{"formula": "α-TeVO4", "sg": "P21/c", "case": "(001) surface, 18.1 Å film", "xc": "optPBE-vdW", "net magnetization [Bohr magnetons per atom]": 0.17}
{"formula": "VNbO4", "sg": "Cmm2", "case": "(100) surface, 6.6 Å film", "xc": "GAM", "net magnetization [Bohr magnetons per atom]": 0.33}